Computed values

When Bi<sub>In</sub><sup>0</sup> in BiIn<sub>2</sub>Sb (P4mm) (32 atoms per supercell, pure elements as reference) is calculated with vdW-DF-C09 (remark: doubtful: it includes the strain energy of another functional's geometry), the ΔE<sub>f</sub> is 0.49 eV.
We ran PBEsol on the (10-10) surface of CrPtTe2 (P-3m1) (10.9 Å film) (remark: doubtful: the cells may differ in a second way, such as a distortion that only some of them made, so their differences needn't come from the stated change) and found that its specific surface energy is 0.44 J/m².
When a (010) slab of InN<sub>2</sub>Sc (Cm) (slab thickness = 3.5 Å) is calculated with r²SCAN+D3(BJ)-ATM (remark: doubtful: it includes the strain energy of another functional's geometry), the specific surface energy is 1.56 J/m².
We ran LDA on a neutral Br vacancy in BeBr2 (P3121) (27-atom cell) and found that its net spin magnetisation per cell is 1 μ_B and its largest local spin magnetic moment μ<sub>spin</sub> is 0.113 μ_B.
We ran PBEsol on Sn<sub>B</sub> in calcite-type BGaO<sub>3</sub> (sublattice concentration 1/8) and found that its lattice parameter a is 4.696 Å, its lattice constant c is 14.41 Å, its average bond length at the dopant site (3 nearest neighbors) is 1.956 Å and its relative variation of the volume per atom is 6.468 %.
When a (11-20) slab of AlInNSb (P3m1) (slab thickness = 5.8 Å) is calculated with CHGNet 0.3.0 (machine-learned potential), the specific surface energy is 0.22 J/m².
When As<sub>S</sub> (site 2 of 2) in S<sub>2</sub>Se<sub>4</sub>Zr<sub>3</sub> (R3) (sublattice concentration 1/8) is calculated with PET-MAD-S 1.6+D3(BJ) (machine-learned potential), the substitution energy E<sub>sub</sub> is 2.48 eV.
When S<sub>4</sub>Sn<sub>3</sub>Te<sub>4</sub>Ti (C2/m) is calculated with PBEsol, the calculated energy band gap is 0.00 eV.
We ran PBE+D3(BJ) on a neutral S vacancy in In3GaSe3S (P3m1) (32-atom cell) and found that its calculated widest gap in the density of states around E<sub>F</sub> is 0.377 eV and its calculated energy gap between occupied and unoccupied states is 0.377 eV.
We ran LDA on a (100) slab of orthorhombic GeNi (slab thickness = 8.0 Å) (remark: doubtful: it includes the strain energy of another functional's geometry) and found that its specific surface energy is 2.27 J/m².
When a (110) slab of chalcopyrite As<sub>2</sub>MgSn (I-42d) (slab thickness = 8.6 Å) is calculated with HSE06@PBE, the EA is 4.05 eV.
When a (11-20) slab of rhombohedral Al<sub>4</sub>C<sub>3</sub> (slab thickness = 6.7 Å) is calculated with LDA, the VBM depth below vacuum is 4.87 eV.
We ran LDA on the (010) surface of NiSb2 (Pnnm) (12.7 Å film) and found that its electron work function is 4.71 eV.
We ran PBE on the (11-20) surface of AlB2-type YB2 (P6/mmm) (9.8 Å film) (remark: doubtful: it includes the strain energy of another functional's geometry) and found that its specific surface energy is 2.05 J/m².
We ran SCAN on a (100) slab of AsZn (Pbca) (slab thickness = 8.6 Å) (remark: doubtful: it includes the strain energy of another functional's geometry) and found that its specific surface energy is 0.58 J/m².
When a (110) slab of zincblende CdS (slab thickness = 6.3 Å) is calculated with PET-OMat-S+D3(BJ) (machine-learned potential), the specific surface energy is 0.58 J/m².
When Ag<sub>2</sub>Li (P-3m1) is calculated with PBEsol, the atomic volume is 16.0 A^3/atom.
We ran LAK on Al<sub>3</sub>In<sub>2</sub>N<sub>6</sub>Sc (P31m) (remark: doubtful: it includes the strain energy of another functional's geometry) and found that its ΔE<sub>f</sub> is -1.03 eV atom⁻¹.
When Ti5NbN6 (C2/m) is calculated with PBEsol, the ΔE<sub>f</sub> is -1.83 eV atom⁻¹.
When S<sub>3</sub>TeZn<sub>4</sub> (P-43m) is calculated with PBEsol, the atomic volume is 21.1 A^3/atom.
We ran PBE on a (100) slab of TaTe<sub>4</sub> (P4/mcc) (slab thickness = 13.2 Å) and found that its electron work function is 4.82 eV.
We ran PBEsol on the (010) surface of In2AuSb3 (Imm2) (20.9 Å film) and found that its calculated energy band gap is 0.00 eV.
We ran PBEsol on a neutral Sn vacancy in SnSi3 (R3m) (28-atom cell) and found that its average outward movement of the atoms coordinating the defect site is -0.598 Å and its maximum atomic displacement in the host lattice is 0.761 Å.
When LaNb<sub>2</sub>O<sub>14</sub>Y<sub>5</sub> (C2/m) is calculated with PBEsol, the harmonic mean of the directional hole effective masses is 1.959 m0.
When a (110) slab of L10 GaMn (slab thickness = 3.8 Å) is calculated with PBE, the net magnetization is 1.71 μ_B/atom.
When N<sub>O</sub> in ReO3-type O<sub>3</sub>W (sublattice concentration 1/24) is calculated with SCAN, the net spin magnetisation per cell is 1 μ_B and the largest local spin magnetic moment μ<sub>spin</sub> is 0.589 μ_B.
We ran PBEsol on a (110) slab of LiMgPtSn (F-43m) (slab thickness = 9.1 Å) and found that its density of electronic states g(E) within roughly 0.2 eV on either side of the Fermi level is 0.329 states/eV per atom.
We ran RPBE on AlCuNi<sub>2</sub> (Pmm2) and found that its density of electronic states g(E) within roughly 0.4 eV on either side of the Fermi level is 0.628 states/eV per atom.
When CdCl<sub>4</sub>Mg (C2/m) is calculated with PBE0, the calculated energy band gap is 6.07 eV.
When a (001) slab of Te (Pm-3m) (slab thickness = 16.0 Å) is calculated with PBE, the density of electronic states g(E) within roughly 0.2 eV on either side of the Fermi level is 0.628 states/eV per atom.
We ran PBE on a neutral Fe vacancy (site 2 of 2) in SrFe2P4O14 (P-1) (42-atom cell) (remark: not the ground state; doubtful) and found that its net spin magnetisation per cell is 9.992 μ_B.
We ran r2SCAN on Be<sub>3</sub>Cd<sub>3</sub>S<sub>5</sub>Se (P3m1) and found that its lattice parameter a is 3.804 Å and its lattice constant c is 19.28 Å.